an O vacancy with 2 N in place of 2 O beside it near the interface of amorphous SiO2 on amorphous InGaZnO4, 1.6 Å into the amorphous SiO2 from interface 1
functional: TASK
remark: one site in one model; one charge is only metastable; includes a wider rearrangement of the stack; an unsure charge correction; the same calculation in HSE06 missed its lab check
E(+6/+5) − E_V, with E_V of amorphous InGaZnO₄: -0.56 eV
E(+6/+4) − E_V, with E_V of amorphous InGaZnO₄: -0.56 eV
E(+5/+4) − E_V, with E_V of amorphous InGaZnO₄: -0.55 eV